First-principles data

With r²SCAN, we obtain for Fe on Ga's site at the Sb core of the 90° Shockley partial in GaSb in F-43m (Burgers vector 1/6⟨112⟩, line along ⟨110⟩, glide plane (111), core structure: glide set, with the double-period reconstruction, one defect per 17.3 Å of line) a nearest-neighbor distance of Fe in bulk, q = -1 of 2.61 Å, a Löwdin atomic charge on Fe in the bulk (q = -1) of 0.85 e and a Hirshfeld moment on the Fe atom in the bulk crystal (q = -1) of 3.32 Bohr magnetons.